Simulation summary

crystal	space group	functional	⟨U_p⟩ (ACBN0, most electronegative anion) [eV]
MnTe	P4/nmm	PBEsol with ACBN0's U's	3.2
Li4HgS3	Amm2	PBEsol with ACBN0's U's	5.1